Simulation summary

compound; case; method; remark; unrelaxed binding energy of F (cost of removal as a neutral atom, all atoms fixed) [eV]
initially bare Si(100), with buckled dimers (p(2×2)), then modified (added HF: 6.8 per nm²); recoil ejection of F from the surface, kick along the outward normal to the F atom, which has 1 F-Si bond to the surface and is outermost, 1.18 nm² cell at 0 K; r2SCAN+rVV10 on r2SCAN geometries; the same calculation in r2SCAN missed its lab check on differences between elements' cohesive energies; 6.76